Computed values

compound & space group & system & method & remark & result & experiment \\
\hline
AlRe4O12 & P21/c & - & r2SCAN meta-GGA & - & net magnetic moment 0.00 μB per atom & - \\
Tb13Cr3Ge2Te12 & P4mm & - & r²SCAN, by a search for non-collinear orders & 4f moments left out & net moment with spins free to turn 4.03 μB per formula unit & - \\
copper oxysulfate & #141 & - & r²SCAN+U & - & density 4.55 g/cm³; energy above competing phases 57 meV/atom & Cu2O(SO4) (dolerophanite, C2/m): density = 4.171 g/cm³ (298 K, X-ray diffraction) \\
monoclinic As2SSeTe & P2_1/c & (010) face & r²SCAN+rVV10 & - & surface energy 0.19 J/m² & - \\
schafarzikite (FeSb$_2$O$_4$) & - & - & r²SCAN+U+rVV10 & - & shear modulus 17 GPa; Young's modulus 46 GPa & - \\
WCaSrO$_5$ & #19 & - & r2SCAN meta-GGA & - & net magnetic moment 0.00 μB per atom & - \\
Ba3Sc4O9 & P63/m & - & a learned potential, on a structure that the potential relaxed and DFT didn't & - & volume by a learned potential, on a structure that it relaxed and DFT didn't 14.42 Å³ per atom; formation energy by a learned potential, on a structure that it relaxed and DFT didn't -3.579 eV per atom; energy above rivals by a learned potential, on a structure that it relaxed and DFT didn't 53 meV per atom & - \\
MoNbCo$_2$S$_6$ & #12 & - & r²SCAN+rVV10 & - & volume 16.3 Å³ per atom & - \\